Ti_V in NbVFe2 [No. 123] (1/8 substitution) was studied in r2SCAN+rVV10 (remark: doubtful), where its N(E) within ~0.4 eV of EF equals 0.813 states/eV per atom, its spin polarisation near the Fermi level equals 19.49 %, its total magnetization of the cell equals 18.21 Bohr magnetons and its highest spin magnetic moment among all atomic sites equals 2.247 Bohr magnetons.
Zn_Tl (next to 3 F and 3 O) in Tl3TeO3F3 [No. 146] (1/9 substitution) was studied in r2SCAN, where its lattice constant a equals 6.104 Å, its cell length c equals 17.07 Å, its mean dopant-site bond length (CN = 6) equals 2.671 Å and its volume change per atom equals -3.989 %.
YPt4Ga2Al [R-3m] was studied in r2SCAN, where its N(E) within ~0.4 eV of EF equals 0.257 states/eV per atom.
Within HSE06, Au substituting for Zn in Ca2Mg3Zn [R-3m] (1 in 4) is found to have a N(E) within ~0.4 eV of EF of 0.535 states/eV per atom.